Simulation summary

We ran r²SCAN on the Ag-In-Sn compound AgInSn in No. 8 and found that its resistivity × MFP, worst axis is 26.9 ×10⁻¹⁶ Ω m².
We ran r²SCAN on BaSr2Ag2Sn2 in R-3m and found that its resistivity × MFP, worst axis is 223 ×10⁻¹⁶ Ω m².
When the Ba-Ga-Bi compound Ba4GaBi4 in No. 137 is calculated with r2SCAN+rVV10, the resistivity × MFP, worst axis is 52.5 ×10⁻¹⁶ Ω m².
When CaAu4Al8Si (calcium gold aluminum silicide) in No. 139 is calculated with r²SCAN, the resistivity × MFP, worst axis is 45.2 ×10⁻¹⁶ Ω m².
We ran r²SCAN on the Ti-Ga compound Ti5Ga6 in No. 71 and found that its resistivity × MFP, worst axis is 42.9 ×10⁻¹⁶ Ω m².
We ran r²SCAN on La2Al2Ge3 (lanthanum aluminum germanide) in No. 12 and found that its resistivity × MFP, worst axis is 40.7 ×10⁻¹⁶ Ω m².
When the Cu-Al-Sn compound Cu15Al4Sn in No. 123 is calculated with r²SCAN, the resistivity × MFP, worst axis is 10.6 ×10⁻¹⁶ Ω m².
We ran r²SCAN on the Ba-In-Sn compound Ba3In7Sn4 in No. 12 and found that its resistivity × MFP, worst axis is 36.5 ×10⁻¹⁶ Ω m².
When the Cu-Zn-In compound Cu5ZnIn2 in No. 123 is calculated with r²SCAN, the resistivity × MFP, worst axis is 9.78 ×10⁻¹⁶ Ω m².
When Ca2PdPt4Sn3 in P-4m2 is calculated with r²SCAN, the resistivity × MFP, worst axis is 20.8 ×10⁻¹⁶ Ω m².
We ran r²SCAN on KNiPu2S4 in Cmcm and found that its resistivity × MFP, worst axis is 195 ×10⁻¹⁶ Ω m² and its transport spin polarization is 100 %.
When the Mg-Ni-Pt compound Mg2NiPt in No. 139 is calculated with r²SCAN, the resistivity × MFP, worst axis is 15.4 ×10⁻¹⁶ Ω m².